amorphous InGaZnO<sub>4</sub> generated with a cooling rate of 270 K/ps, O atom (bonded to 1 In, 1 Ga and 2 Zn; 3.92 Å from the defect) at an O vacancy holding one H (charge +1; as H on metal; the missing O was bonded to 2 In, 1 Ga and 1 Zn; nearest metals In at 2.0 Å, Zn at 2.2 Å, In at 2.8 Å, Ga at 3.3 Å and Ga at 3.5 Å) by LAK on r2SCAN geometries (remark: such values missed their lab check; a learned potential made the glass; includes a lasting rearrangement of the glass) → oxygen-17 quadrupolar coupling C_Q 3.63 MHz